DFT results

Calculations on rhombohedral Cu$_3$AgO$_2$ in R$\bar{3}$m, #166 with optB88-vdW (remark: doubtful: the cell and its end members may not have kept one structure) yield an E$_{mix}$ (ref. Cu$_2$O and Ag$_2$O, both Pn$\bar{3}$m) of -20.21 meV/atom.
With PBE, we obtain for orthorhombic CuAgO in Cmme, #67 (remark: doubtful: the cell and its end members may not have kept one structure) an E$_{mix}$ (ref. Cu$_2$O and Ag$_2$O, both Pn$\bar{3}$m) of -29.31 meV/atom.